Computed values

When electrons in Ba2LaTaO6 [P21/c] is calculated with r2SCAN+SOC, the highest power factor normalised by the relaxation time at 300 K is 16 ×10¹⁰ W/(m K² s), the highest power factor normalised by the relaxation time at 600 K is 46 ×10¹⁰ W/(m K² s) and the highest power factor normalised by the relaxation time at 900 K is 72 ×10¹⁰ W/(m K² s).
When electrons in KB5O6(OH)4·2H2O [Aea2] is calculated with r2SCAN+SOC, the highest power factor normalised by the relaxation time at 300 K is 3.2 ×10¹⁰ W/(m K² s), the highest power factor normalised by the relaxation time at 600 K is 9.1 ×10¹⁰ W/(m K² s) and the highest power factor normalised by the relaxation time at 900 K is 16 ×10¹⁰ W/(m K² s).
When conduction electrons in Sc1 Sr1 Te4 Y1 [#10] is calculated with r2SCAN+SOC (remark: The undoped crystal's own electrons and holes change the coefficient by 10 μV/K or more up to 10¹⁸ per cm³ at 600 K and up to 10¹⁹ at 900 K, and the second set's often at heavier doping and lower temperature too. Those values hang on the gap, and on giving electrons and holes the same relaxation time. r2SCAN usually makes a gap too narrow. HSE06 gives these bands a gap of 0.73 eV), the highest power factor normalised by the relaxation time at 300 K is 6.8 ×10¹⁰ W/(m K² s), the highest power factor normalised by the relaxation time at 600 K is 23 ×10¹⁰ W/(m K² s) and the highest power factor normalised by the relaxation time at 900 K is 41 ×10¹⁰ W/(m K² s).
When conduction electrons in Bi1 H1 O6 Se2 [#36] is calculated with r2SCAN+SOC, the highest power factor normalised by the relaxation time at 300 K is 4.9 ×10¹⁰ W/(m K² s), the highest power factor normalised by the relaxation time at 600 K is 11 ×10¹⁰ W/(m K² s) and the highest power factor normalised by the relaxation time at 900 K is 16 ×10¹⁰ W/(m K² s).
We ran HSE06+SOC on holes in NaLaMgTeO6 [P21/m] and found that its highest power factor normalised by the relaxation time at 300 K is 20 ×10¹⁰ W/(m K² s), its highest power factor normalised by the relaxation time at 600 K is 33 ×10¹⁰ W/(m K² s) and its highest power factor normalised by the relaxation time at 900 K is 37 ×10¹⁰ W/(m K² s).
We ran HSE06+SOC on holes in Ca3SeS2 [P-3m1] and found that its maximum PF/τ at 300 K with a Seebeck coefficient of at least 100 μV/K in magnitude is 4.0 ×10¹⁰ W/(m K² s).
We ran r2SCAN+SOC on positive charge carriers (holes) in Mo1 N3 Y1 [#15] and found that its highest power factor normalised by the relaxation time at 300 K is 5.2 ×10¹⁰ W/(m K² s), its highest power factor normalised by the relaxation time at 600 K is 14 ×10¹⁰ W/(m K² s) and its highest power factor normalised by the relaxation time at 900 K is 23 ×10¹⁰ W/(m K² s).
We ran r2SCAN+SOC on positive charge carriers (holes) in Ga1 In3 N4 [#8] (remark: The undoped crystal's own electrons and holes change the coefficient by 10 μV/K or more up to 10¹⁹ per cm³ at 600 K and up to 10²⁰ at 900 K, and the second set's often at heavier doping and lower temperature too. Those values, of which some even have their sign reversed, hang on the gap, and on giving electrons and holes the same relaxation time. r2SCAN usually makes a gap too narrow. HSE06 gives these bands a gap of 1.02 eV) and found that its maximum PF/τ at 300 K with a Seebeck coefficient of at least 100 μV/K in magnitude is 12 ×10¹⁰ W/(m K² s).
When positive charge carriers (holes) in zinc-blende magnesium sulphide is calculated with HSE06+SOC, the highest power factor normalised by the relaxation time at 300 K is 28 ×10¹⁰ W/(m K² s), the highest power factor normalised by the relaxation time at 600 K is 72 ×10¹⁰ W/(m K² s) and the highest power factor normalised by the relaxation time at 900 K is 110 ×10¹⁰ W/(m K² s).
When positive charge carriers (holes) in rubidium lanthanum tungstate [#12] is calculated with HSE06+SOC (remark: The holes are so heavy that they may hop rather than move in bands, which the calculation assumes), the highest power factor normalised by the relaxation time at 300 K is 6.6 ×10¹⁰ W/(m K² s), the highest power factor normalised by the relaxation time at 600 K is 6.3 ×10¹⁰ W/(m K² s) and the highest power factor normalised by the relaxation time at 900 K is 6.6 ×10¹⁰ W/(m K² s).
We ran r2SCAN+SOC on conduction electrons in Ga1 In1 Se2 Te2 Zn1 [#5] and found that its highest power factor normalised by the relaxation time at 300 K is 3.5 ×10¹⁰ W/(m K² s), its highest power factor normalised by the relaxation time at 600 K is 9.7 ×10¹⁰ W/(m K² s) and its highest power factor normalised by the relaxation time at 900 K is 21 ×10¹⁰ W/(m K² s).
We ran r2SCAN+SOC on conduction electrons in dicopper tin trisulfide [#9] (remark: The undoped crystal's own electrons and holes change the coefficient by 10 μV/K or more up to 10¹⁸ per cm³ at 300 K, up to 10¹⁹ at 600 K and up to 10²⁰ at 900 K, and the second set's often at heavier doping and lower temperature too. Those values hang on the gap, and on giving electrons and holes the same relaxation time. r2SCAN usually makes a gap too narrow. HSE06 gives these bands a gap of 0.57 eV) and found that its maximum PF/τ at 600 K with a Seebeck coefficient of at least 100 μV/K in magnitude is 14 ×10¹⁰ W/(m K² s).
We ran r2SCAN+SOC on electrons in SnB2S4 [Cccm] and found that its highest power factor normalised by the relaxation time at 300 K is 14 ×10¹⁰ W/(m K² s), its highest power factor normalised by the relaxation time at 600 K is 30 ×10¹⁰ W/(m K² s) and its highest power factor normalised by the relaxation time at 900 K is 40 ×10¹⁰ W/(m K² s).
We ran r2SCAN+SOC on holes in Cd2Sn2AsP3 [C2] (remark: The undoped crystal's own electrons and holes change the coefficient by 10 μV/K or more up to 10¹⁸ per cm³ at 900 K, and the second set's often at heavier doping and lower temperature too. Those values hang on the gap, and on giving electrons and holes the same relaxation time. r2SCAN usually makes a gap too narrow. HSE06 gives these bands a gap of 0.99 eV) and found that its maximum PF/τ at 300 K with a Seebeck coefficient of at least 100 μV/K in magnitude is 9.5 ×10¹⁰ W/(m K² s).
We ran r2SCAN+SOC on holes in zinc-blende InSb [F-43m] (remark: The undoped crystal's own electrons and holes change the coefficient by 10 μV/K or more up to 10¹⁹ per cm³ at 300 K, up to 10¹⁹ at 600 K and up to 10¹⁹ at 900 K, and the second set's often at heavier doping and lower temperature too. Those values, of which some even have their sign reversed, hang on the gap, and on giving electrons and holes the same relaxation time. r2SCAN can close a real gap. HSE06 gives these bands a gap of 0.12 eV) and found that its maximum PF/τ at 300 K with a Seebeck coefficient of at least 100 μV/K in magnitude is 3.8 ×10¹⁰ W/(m K² s), its maximum PF/τ at 600 K with a Seebeck coefficient of at least 100 μV/K in magnitude is 13 ×10¹⁰ W/(m K² s) and its maximum PF/τ at 900 K with a Seebeck coefficient of at least 100 μV/K in magnitude is 30 ×10¹⁰ W/(m K² s).
When positive charge carriers (holes) in Be2 F8 K2 Sr1 [#166] is calculated with r2SCAN+SOC (remark: The holes are so heavy that they may hop rather than move in bands, which the calculation assumes), the highest power factor normalised by the relaxation time at 300 K is 7.9 ×10¹⁰ W/(m K² s), the highest power factor normalised by the relaxation time at 600 K is 9.1 ×10¹⁰ W/(m K² s) and the highest power factor normalised by the relaxation time at 900 K is 9.9 ×10¹⁰ W/(m K² s).
When conduction electrons in rhodium sesquioxide(II) is calculated with r2SCAN+SOC (remark: The undoped crystal's own electrons and holes change the coefficient by 10 μV/K or more up to 10¹⁹ per cm³ at 900 K, and the second set's often at heavier doping and lower temperature too. Those values hang on the gap, and on giving electrons and holes the same relaxation time. r2SCAN usually makes a gap too narrow. HSE06 gives these bands a gap of 2.53 eV), the highest power factor normalised by the relaxation time at 300 K is 13 ×10¹⁰ W/(m K² s), the highest power factor normalised by the relaxation time at 600 K is 34 ×10¹⁰ W/(m K² s) and the highest power factor normalised by the relaxation time at 900 K is 51 ×10¹⁰ W/(m K² s).
When positive charge carriers (holes) in Hf1 Mg1 N2 [#62] is calculated with HSE06+SOC, the highest power factor normalised by the relaxation time at 300 K is 4.7 ×10¹⁰ W/(m K² s), the highest power factor normalised by the relaxation time at 600 K is 13 ×10¹⁰ W/(m K² s) and the highest power factor normalised by the relaxation time at 900 K is 27 ×10¹⁰ W/(m K² s).
We ran HSE06 on conduction electrons in Nd1 O2 Rb1 [#166] and found that its highest power factor normalised by the relaxation time at 300 K is 11 ×10¹⁰ W/(m K² s), its highest power factor normalised by the relaxation time at 600 K is 30 ×10¹⁰ W/(m K² s) and its highest power factor normalised by the relaxation time at 900 K is 58 ×10¹⁰ W/(m K² s).
When conduction electrons in B6 O18 Sr7 Zr1 [#148] is calculated with HSE06+SOC, the highest power factor normalised by the relaxation time at 300 K is 3.1 ×10¹⁰ W/(m K² s), the highest power factor normalised by the relaxation time at 600 K is 4.7 ×10¹⁰ W/(m K² s) and the highest power factor normalised by the relaxation time at 900 K is 4.6 ×10¹⁰ W/(m K² s).
We ran r2SCAN+SOC on positive charge carriers (holes) in beta-tin monoselenide [#63] (remark: The undoped crystal's own electrons and holes change the coefficient by 10 μV/K or more up to 10¹⁸ per cm³ at 600 K and up to 10¹⁹ at 900 K, and the second set's often at heavier doping and lower temperature too. Those values hang on the gap, and on giving electrons and holes the same relaxation time. r2SCAN usually makes a gap too narrow. HSE06 gives these bands a gap of 0.45 eV) and found that its maximum PF/τ at 300 K with a Seebeck coefficient of at least 100 μV/K in magnitude is 10 ×10¹⁰ W/(m K² s).
When conduction electrons in potassium tetrafluorobromate(III) [#140] is calculated with HSE06+SOC, the highest power factor normalised by the relaxation time at 300 K is 4.2 ×10¹⁰ W/(m K² s), the highest power factor normalised by the relaxation time at 600 K is 9.9 ×10¹⁰ W/(m K² s) and the highest power factor normalised by the relaxation time at 900 K is 13 ×10¹⁰ W/(m K² s).
We ran HSE06+SOC on positive charge carriers (holes) in C1 Ca4 N4 [#62] and found that its highest power factor normalised by the relaxation time at 300 K is 10 ×10¹⁰ W/(m K² s), its highest power factor normalised by the relaxation time at 600 K is 13 ×10¹⁰ W/(m K² s) and its highest power factor normalised by the relaxation time at 900 K is 14 ×10¹⁰ W/(m K² s).
We ran r2SCAN+SOC on conduction electrons in S1 Se2 [#5] and found that its maximum PF/τ at 300 K with a Seebeck coefficient of at least 100 μV/K in magnitude is 9.3 ×10¹⁰ W/(m K² s).
We ran r2SCAN+SOC on positive charge carriers (holes) in C3 F1 La2 Na1 O9 [#187] and found that its highest power factor normalised by the relaxation time at 300 K is 6.5 ×10¹⁰ W/(m K² s), its highest power factor normalised by the relaxation time at 600 K is 12 ×10¹⁰ W/(m K² s) and its highest power factor normalised by the relaxation time at 900 K is 16 ×10¹⁰ W/(m K² s).
We ran HSE06+SOC on conduction electrons in alpha-lithia and found that its highest power factor normalised by the relaxation time at 300 K is 9.5 ×10¹⁰ W/(m K² s), its highest power factor normalised by the relaxation time at 600 K is 26 ×10¹⁰ W/(m K² s) and its highest power factor normalised by the relaxation time at 900 K is 49 ×10¹⁰ W/(m K² s).
We ran r2SCAN+SOC on positive charge carriers (holes) in stannite-type silver zinc tin sulfide (remark: The undoped crystal's own electrons and holes change the coefficient by 10 μV/K or more up to 10¹⁸ per cm³ at 600 K and up to 10¹⁹ at 900 K, and the second set's often at heavier doping and lower temperature too. Those values, of which some even have their sign reversed, hang on the gap, and on giving electrons and holes the same relaxation time. r2SCAN usually makes a gap too narrow. HSE06 gives these bands a gap of 1.34 eV) and found that its highest power factor normalised by the relaxation time at 300 K is 11 ×10¹⁰ W/(m K² s), its highest power factor normalised by the relaxation time at 600 K is 33 ×10¹⁰ W/(m K² s) and its highest power factor normalised by the relaxation time at 900 K is 51 ×10¹⁰ W/(m K² s).
When electrons in Sn2Nb2O7 [C2/m] is calculated with HSE06+SOC, the highest power factor normalised by the relaxation time at 300 K is 15 ×10¹⁰ W/(m K² s), the highest power factor normalised by the relaxation time at 600 K is 37 ×10¹⁰ W/(m K² s) and the highest power factor normalised by the relaxation time at 900 K is 47 ×10¹⁰ W/(m K² s).
When electrons in In3AsTeSe2 [Cm] is calculated with HSE06+SOC, the highest power factor normalised by the relaxation time at 300 K is 1.3 ×10¹⁰ W/(m K² s), the highest power factor normalised by the relaxation time at 600 K is 4.6 ×10¹⁰ W/(m K² s) and the highest power factor normalised by the relaxation time at 900 K is 12 ×10¹⁰ W/(m K² s).
We ran HSE06+SOC on positive charge carriers (holes) in β-cobalt oxide hydroxide and found that its highest power factor normalised by the relaxation time at 300 K is 26 ×10¹⁰ W/(m K² s), its highest power factor normalised by the relaxation time at 600 K is 48 ×10¹⁰ W/(m K² s) and its highest power factor normalised by the relaxation time at 900 K is 67 ×10¹⁰ W/(m K² s).
When conduction electrons in Cu2 O2 Se2 Sr2 Zn1 [#139] is calculated with r2SCAN+SOC, the highest power factor normalised by the relaxation time at 300 K is 1.7 ×10¹⁰ W/(m K² s), the highest power factor normalised by the relaxation time at 600 K is 4.7 ×10¹⁰ W/(m K² s) and the highest power factor normalised by the relaxation time at 900 K is 8.5 ×10¹⁰ W/(m K² s).
When electrons in SrGaGeH [P3m1] is calculated with HSE06+SOC, the highest power factor normalised by the relaxation time at 300 K is 17 ×10¹⁰ W/(m K² s), the highest power factor normalised by the relaxation time at 600 K is 42 ×10¹⁰ W/(m K² s) and the highest power factor normalised by the relaxation time at 900 K is 74 ×10¹⁰ W/(m K² s).